r²SCAN+rVV10 predicts that TiBaLi2Se4 (I-42m, tetragonal) has a density-of-states mass of conduction electrons of 4.8 m0, a N_C (300 K) of 2.7e+20 per cm³, a gap to the next-higher conduction band of 0.00 eV, a hole effective mass of 0.80 m0, a m_dh* of 0.75 m0 and an effective density of states in the valence band at 300 K of 1.6e+19 per cm³.

DFT (r2SCAN) predicts that AuHf4S8 (F-43m) has a calculated band gap of 0.00 eV.

DFT (r2SCAN) predicts that Th2NbB6C3 (P6/mmm) has an imaginary part of the interband dielectric function at 0.5 eV of 18, an imaginary part of the interband dielectric function at 0.75 eV of 30, an imaginary part of the interband dielectric function at 1 eV of 38, an imaginary part of the interband dielectric function at 1.25 eV of 39, an imaginary part of the interband dielectric function at 1.5 eV of 24 and an imaginary part of the interband dielectric function at 2 eV of 18.

r²SCAN+rVV10 gives BaAu6Bi2 (Immm) a Bader volume averaged over Ba sites of 25.3 Å3, a Bader volume averaged over Au sites of 24.5 Å3 and a Bader volume averaged over Bi sites of 24.2 Å3.

DFT (r2SCAN) predicts that Zn2YLaAs2O2 (P4mm, tetragonal) has a pressure derivative of the band gap of -8.0 meV/GPa, a calculated derivative of the band gap with respect to ln V of 0.61 eV, a calculated slope of the minimum direct gap vs. ln(V/V_0) of 0.61 eV and a bulk modulus of 76.4 GPa.

DFT (r2SCAN) gives BaCrN3 (P21/m) a m(Cr) of 1.13 μ_B.

DFT (r2SCAN) gives VHgTlO5 (C2/c, monoclinic) a calculated band gap of 1.49 eV.

DFT (r2SCAN) predicts that Ru3MoNb4 (Pmmm, orthorhombic) has a main component V_zz of the EFG tensor at Mo of -7.66 ×10²¹ V/m², a Mo quadrupolar asymmetry parameter η_Q of 0.02, a Mo NQCC (absolute value) of 4.07 MHz and a highest Mo NQR frequency of 1.22 MHz.